With r²SCAN+rVV10 with HSE06 band edges, we obtain for marcasite-type osmium diantimonide (010) with an orthorhombic dimolybdenum carbide (111) overlayer (remark: this method failed a lab check: a barrier's change between two metals on one substrate) an n-type SBH of 0.0399 eV and a p-type SBH of 0.845 eV.
Calculations on trigonal CaZn2As2(0001) with a hexagonal strontium(0001) overlayer, fit 3 with r²SCAN+rVV10 with HSE06 band edges (remark: this method failed a lab check: a barrier's change between two metals on one substrate) yield an n-type SBH of 0.676 eV and a p-type SBH of 0.537 eV.
Calculations on monolayer WSSe (Se side down) on IrO2(110) with r²SCAN+rVV10 with HSE06 band edges (remark: this method failed a lab check: a barrier's change between two contacts, against spectra) yield an n-type SBH of 1.86 eV and a p-type SBH of 0.0652 eV.
With r²SCAN+rVV10 with HSE06 band edges, we obtain for wurtz-stannite copper zinc silicon sulfide (110) with a cubic tantalum nitride (100) overlayer (remark: this method failed a lab check: a barrier's change between two metals on one substrate) an n-type SBH of 0.996 eV and a p-type SBH of 1.70 eV.
With r²SCAN+rVV10 with HSE06 band edges, we obtain for monoclinic PbTi3O7(101) with an orthorhombic dicobalt silicide (100) overlayer (remark: this method failed a lab check: a barrier's change between two metals on one substrate) an n-type SBH of 0.828 eV and a p-type SBH of 2.46 eV.
Calculations on the thallium(0001)/single-layer gallium telluride contact with r²SCAN+rVV10 with HSE06 band edges (remark: this method failed a lab check: a barrier's change between two contacts, against spectra) yield an n-type SBH of 0.358 eV and a p-type SBH of 1.76 eV.
With r²SCAN+rVV10 with HSE06 band edges, we obtain for α-GaGeTe(0001) with a β-Mo2N(001) overlayer (remark: this method failed a lab check: a barrier's change between two metals on one substrate) an n-type SBH of 0.388 eV and a p-type SBH of 0.416 eV.
With r²SCAN+rVV10 with HSE06 band edges, we obtain for tetragonal NiSi3P4(100) with a cubic Sc3InN(100) overlayer (remark: this method failed a lab check: a barrier's change between two metals on one substrate) an n-type SBH of 0.568 eV and a p-type SBH of 0.344 eV.
With r²SCAN+rVV10 with HSE06 band edges, we obtain for Fm-3m Ag(100) on F-43m GaN(100) (remark: this method failed a lab check: a barrier's change between two metals on one substrate) an n-type SBH of 0.959 eV and a p-type SBH of 2.05 eV. When Ag on GaN is measured, the Schottky barrier for electrons is 0.82 eV ((0001) face, laterally homogeneous, extrapolated to n=1, I/V).
Calculations on the strontium(111)/lithium oxide (111) interface with r²SCAN+rVV10 with HSE06 band edges yield an n-type SBH of 3.49 eV.
With r²SCAN+rVV10 with HSE06 band edges, we obtain for h-YInO3(10-10) with a fcc palladium(100) overlayer (remark: this method failed a lab check: a barrier's change between two metals on one substrate) an n-type SBH of 1.18 eV and a p-type SBH of 2.39 eV.
With r²SCAN+rVV10 with HSE06 band edges, we obtain for the tantalum carbide (100)/single-layer gallium selenide contact (remark: this method failed a lab check: a barrier's change between two contacts, against spectra) an n-type SBH of 0.392 eV and a p-type SBH of 2.60 eV.
Calculations on rhombohedral KSmS2(0001) with a cubic cobalt aluminide (110) overlayer, fit 2 with r²SCAN+rVV10 with HSE06 band edges (remark: this method failed a lab check: a barrier's change between two metals on one substrate; 4f levels left out) yield an n-type SBH of 2.84 eV and a p-type SBH of 0.255 eV.
Calculations on scheelite-type SrZnF4(001) with an orthorhombic Ru4Si3(010) overlayer with r²SCAN+rVV10 with HSE06 band edges (remark: this method failed a lab check: a barrier's change between two metals on one substrate) yield an n-type SBH of 1.89 eV and a p-type SBH of 5.77 eV.
Calculations on orthorhombic InSbS3(001) with an α-Ga(100) overlayer with r²SCAN+rVV10 with HSE06 band edges (remark: this method failed a lab check: a barrier's change between two metals on one substrate) yield an n-type SBH of 0.0221 eV and a p-type SBH of 2.13 eV.
Calculations on cubic LuNiSb(110) with a WC-type molybdenum phosphide (10-11) overlayer with r²SCAN+rVV10 with HSE06 band edges (remark: this method failed a lab check: a barrier's change between two metals on one substrate) yield an n-type SBH of 0.224 eV and a p-type SBH of 0.120 eV.
Calculations on hexagonal barium nickelate (10-10) with a fcc gold(100) overlayer with r²SCAN+rVV10 with HSE06 band edges (remark: this method failed a lab check: a barrier's change between two metals on one substrate) yield an n-type SBH of 1.62 eV and a p-type SBH of 1.57 eV.
With r²SCAN+rVV10 with HSE06 band edges, we obtain for rhombohedral CaPdF6(11-20) with a bcc niobium(100) overlayer, fit 2 (remark: this method failed a lab check: a barrier's change between two metals on one substrate) an n-type SBH of 0.554 eV and a p-type SBH of 3.88 eV.
Calculations on rhombohedral La4Ti3O12(0001) with a B2 PrMg(111) overlayer with r²SCAN+rVV10 with HSE06 band edges (remark: this method failed a lab check: a barrier's change between two metals on one substrate; 4f levels left out) yield an n-type SBH of 0.305 eV and a p-type SBH of 4.19 eV.
Calculations on tetragonal Ba2ZrO4(001) with an orthorhombic LaRh(001) overlayer with r²SCAN+rVV10 with HSE06 band edges (remark: this method failed a lab check: a barrier's change between two metals on one substrate) yield an n-type SBH of 0.708 eV and a p-type SBH of 3.90 eV.
Calculations on the nickel(111)/single-layer platinum diselenide contact with r²SCAN+rVV10 with HSE06 band edges (remark: this method failed a lab check: a barrier's change between two contacts, against spectra) yield an n-type SBH of 1.12 eV and a p-type SBH of 0.623 eV.
With r²SCAN+rVV10 with HSE06 band edges, we obtain for cubic iron disulfide (100) with a tetragonal Hf3Te2(001) overlayer (remark: this method failed a lab check: a barrier's change between two metals on one substrate) an n-type SBH of 0.205 eV and a p-type SBH of 2.03 eV.
Calculations on Pd(001) on Ta2O5(110) (B-type pentoxide structure) with r²SCAN+rVV10 with HSE06 band edges yield an n-type SBH of 2.27 eV.
With r²SCAN+rVV10 with HSE06 band edges, we obtain for the niobium(110)/barium fluoride (111) interface an n-type SBH of 2.26 eV.
With r²SCAN+rVV10 with HSE06 band edges, we obtain for cubic zinc selenide (100) with a monoclinic Ni3Sn4(001) overlayer (remark: this method failed a lab check: a barrier's change between two metals on one substrate) an n-type SBH of 1.10 eV and a p-type SBH of 1.24 eV.
With r²SCAN+rVV10 with HSE06 band edges, we obtain for cubic indium oxide (110) with a cubic scandium trialuminide (110) overlayer (remark: this method failed a lab check: a barrier's change between two metals on one substrate) an n-type SBH of -0.601 eV and a p-type SBH of 3.20 eV.
Calculations on V3Si on Si(111) with r²SCAN with HSE06 band edges (remark: this method failed a lab check: a barrier's change on adding atoms) yield an n-type SBH of 0.454 eV and a p-type SBH of 0.665 eV.
With r²SCAN+rVV10 with HSE06 band edges, we obtain for tetragonal bismuth oxychloride (001) with a hexagonal titanium(10-11) overlayer (remark: this method failed a lab check: a barrier's change between two metals on one substrate) an n-type SBH of 2.08 eV and a p-type SBH of 1.29 eV.
With r²SCAN+rVV10 with HSE06 band edges, we obtain for tetragonal lanthanum oxyfluoride (001) with a pyrite-type palladium diantimonide (100) overlayer (remark: this method failed a lab check: a barrier's change between two metals on one substrate) an n-type SBH of 3.62 eV and a p-type SBH of 2.78 eV.
Calculations on Pm-3m RuAl(100) on Fm-3m SrO(100) with r²SCAN+rVV10 with HSE06 band edges (remark: this method failed a lab check: a barrier's change between two metals on one substrate) yield an n-type SBH of 1.67 eV and a p-type SBH of 3.11 eV.
Calculations on orthorhombic arsenic pentoxide (100) with a cubic erbium antimonide (100) overlayer with r²SCAN+rVV10 with HSE06 band edges (remark: this method failed a lab check: a barrier's change between two metals on one substrate; 4f levels left out) yield an n-type SBH of 0.0343 eV and a p-type SBH of 3.75 eV.
With r²SCAN+rVV10 with HSE06 band edges, we obtain for cubic rubidium oxide (111) with a hcp lutetium(0001) overlayer (remark: this method failed a lab check: a barrier's change between two metals on one substrate) an n-type SBH of 2.02 eV and a p-type SBH of 0.722 eV.